DFT results

We ran DD-PBE0 on HSE06 geometries on the complex formed by substitutional Al on the Hf site and substitutional Ta on the Hf site in m-HfO<sub>2</sub> (charge +1, spin 1/2, about C1 symmetry, nucleus: Ta with 7 O at 1.95 to 2.24 Å, part of the defect, 4.04 Å from the atom with the most spin) (remark: transition-metal guests' couplings missed their lab check; a lower, rearranged state exists; the isotropic part lacks core polarization) and found that its dipolar hyperfine coupling constant of ¹⁸¹Ta (T in A∥ = a<sub>iso</sub> + 2T) is 0.28 MHz.
When the complex formed by substitutional La on the Zr site and substitutional Ta on the Hf site in ordered Hf<sub>0.5</sub>Zr<sub>0.5</sub>O<sub>2</sub> (Pc) (polar orthorhombic phase, Hf and Zr in alternate (001) planes, charge +1, spin 1/2, about C1 symmetry, nucleus: Ta with 7 O at 1.93 to 2.24 Å, part of the defect, 5.12 Å from the atom with the most spin) is calculated with PBEsol on HSE06 geometries (remark: transition-metal guests' couplings missed their lab check; a lower, rearranged state exists; the isotropic part lacks core polarization), the dipolar hyperfine coupling constant of ¹⁸¹Ta (T in A∥ = a<sub>iso</sub> + 2T) is 0.18 MHz.